Simulation summary

## trigonal ZnSnP₂ (zinc tin phosphide) [P-3m1], (0001)-oriented surface
PBEsol results
work function Φ: 5.75 eV

## L12 YPt₃ (211)
r2SCAN results
work function Φ: 4.19 eV

## monoclinic NiCrTe₄ (100) [C2/m]
r2SCAN+rVV10 results
work function Φ: 5.09 eV

## Mn3Ga4 [C2/m], (31-1) surface
r2SCAN results
work function Φ: 4.33 eV

## W4BeB4 [C2/m], (112) surface
r2SCAN results
work function Φ: 4.79 eV

## orthorhombic Hf₂NbRh₂B₃ (010) [Cmcm]
PBEsol results
work function Φ: 4.40 eV

## tetragonal HfZr₂Ge (101) [P4₂/n]
PBEsol results
work function Φ: 3.68 eV

## tetragonal Sc₂InGe₂ (110) [P4/mbm]
r2SCAN results
work function Φ: 3.78 eV

## cubic Mn₂TaGa (331) [Fm-3m]
r2SCAN results
work function Φ: 3.95 eV

## Cs2AuH2 [R-3m], (10-14) surface
r2SCAN+rVV10 results
work function Φ: 1.92 eV

## orthorhombic WAlGe (010) [Fdd2]
r2SCAN results
work function Φ: 4.38 eV

## tetragonal Zr₂TiSi (100) [P4₂/n]
r2SCAN results
work function Φ: 3.58 eV